First-principles data

## clean (111) surface of iridium, Cl atom (in Cl4W; bonded to W, and to Ir of the surface; one of 3 alike) of the adsorbed product of the step WCl5 → WCl4* + Cl*, coverage 0.98 per nm²
r²SCAN+rVV10 results
remark: the product may have lower forms
length of the Cl–W bond: 2.40 Å
distance from adsorbate Cl to the bonded surface Ir atom: 2.45 Å
height above the topmost non-hydrogen atom of the adsorbate-free surface: 2.5 Å

## SiO<sub>2</sub>(101) (α-cristobalite, single SiOH: 4.9 nm⁻²), Cl atom (in Cl3HSW; bonded to W; accepting 2 H bonds from O; one of 3 alike) of the adsorbed product of the step O-WCl4* + H2S → O-WCl3(SH)* + HCl (earlier: WCl5 binds at O-H and loses Cl as HCl), coverage 0.61 per nm²
r²SCAN+rVV10 results
remark: the product may have lower forms
length of the Cl–W bond: 2.39 Å
shortest H···acceptor distance among hydrogen bonds accepted from O: 2.30 Å
height above the topmost non-hydrogen atom of the adsorbate-free surface: 1.9 Å